Computed values

Formula  System  Method  Remark  Piezoelectric strain constant d31 [pm/V]  Piezoelectric strain constant d32 [pm/V]  Piezoelectric strain constant d15 [pm/V]  Piezoelectric strain constant d24 [pm/V]
polar orthorhombic (Pca21) ZrO2 with Eu on 12.5% of the cation sites and compensating vacancies on 3.12% of the O sites  stress-free, one quasi-random Zr28Eu4O62 cell, single domain, axis 1 the long one and 3 along the polarization as counted from fluorite  LDA  not checked against measurements; a more distorted form of the stress-free polar phase is lower  23.5  -9.0  3.7  16.6